Computed values

OsTa3 (Pm-3n), spin-orbit: if heavy
functional: the Boltzmann equation for a metal (r²SCAN, scaled by Ziman's formula, with PBEsol's spin-orbit correction)
resistivity due to phonon scattering at 77 K, calculated with Ziman's formula: 4.09 μΩ cm

B2MoTa (Amm2), spin-orbit: if heavy
functional: the Boltzmann equation for a metal (r²SCAN, scaled by Ziman's formula, with PBEsol's spin-orbit correction)
resistivity due to phonon scattering at 77 K, calculated with Ziman's formula: 1.45 μΩ cm

HfTiB2 (Pmc21), spin-orbit: if heavy
functional: the Boltzmann equation for a metal (r²SCAN, scaled by Ziman's formula, with PBEsol's spin-orbit correction)
resistivity due to phonon scattering at 77 K, calculated with Ziman's formula: 1.74 μΩ cm

AlB2ReTc (Cmcm), spin-orbit: if heavy
functional: the Boltzmann equation for a metal (r²SCAN, scaled by Ziman's formula, with PBEsol's spin-orbit correction)
resistivity due to phonon scattering at 77 K, calculated with Ziman's formula: 6.57 μΩ cm

In3Te4 (R-3m), spin-orbit: if heavy
functional: the Boltzmann equation for a metal (r²SCAN, scaled by Ziman's formula, with PBEsol's spin-orbit correction)
resistivity due to phonon scattering at 77 K, calculated with Ziman's formula: 22.83 μΩ cm

HfZr2B6 (R-3m), spin-orbit: if heavy
functional: the Boltzmann equation for a metal (r²SCAN, scaled by Ziman's formula, with PBEsol's spin-orbit correction)
resistivity due to phonon scattering at 77 K, calculated with Ziman's formula: 0.33 μΩ cm

PdPtZn2 (P4/mmm), spin-orbit: if heavy
functional: the Boltzmann equation for a metal (r²SCAN, scaled by Ziman's formula, with PBEsol's spin-orbit correction)
resistivity due to phonon scattering at 77 K, calculated with Ziman's formula: 0.73 μΩ cm

GeSiTa (I4mm), spin-orbit: if heavy
functional: the Boltzmann equation for a metal (r²SCAN, scaled by Ziman's formula, with PBEsol's spin-orbit correction)
resistivity due to phonon scattering at 77 K, calculated with Ziman's formula: 1.21 μΩ cm

B4ReTc (Pmmn), spin-orbit: if heavy
functional: the Boltzmann equation for a metal (r²SCAN, scaled by Ziman's formula, with PBEsol's spin-orbit correction)
resistivity due to phonon scattering at 77 K, calculated with Ziman's formula: 0.47 μΩ cm

As3Bi4Se (Pm)
functional: the Boltzmann equation for a metal (r²SCAN, scaled by Ziman's formula, with PBEsol's spin-orbit correction)
resistivity due to phonon scattering at 77 K, calculated with Ziman's formula: 26.60 μΩ cm

ScHfN2 (R-3m), spin-orbit: if heavy
functional: the Boltzmann equation for a metal (r²SCAN, scaled by Ziman's formula, with PBEsol's spin-orbit correction)
resistivity due to phonon scattering at 77 K, calculated with Ziman's formula: 0.76 μΩ cm

CMoNTa (P3m1), spin-orbit: if heavy
functional: the Boltzmann equation for a metal (r²SCAN, scaled by Ziman's formula, with PBEsol's spin-orbit correction)
resistivity due to phonon scattering at 77 K, calculated with Ziman's formula: 2.41 μΩ cm